orthorhombic C2H10N2O5 (P21212), ε_biax = +1.6% in the (100) plane; optB86b-vdW; computed lowest direct bandgap 3.421 eV
BaPb2Te3 (P-3m1), +0.5% biaxial strain in the (0001) plane; GW (G0W0@HSE06); computed lowest direct bandgap 1.960 eV; median ħω of optical transitions 3.589 eV
triclinic Br6 Pd1 Te2 (P-1); r2SCAN+D3(BJ); computed lowest direct bandgap 1.521 eV
tetragonal As4 Cd1 Ga2 Si1 (I-42m); DFT-HSE06; computed lowest direct bandgap 1.181 eV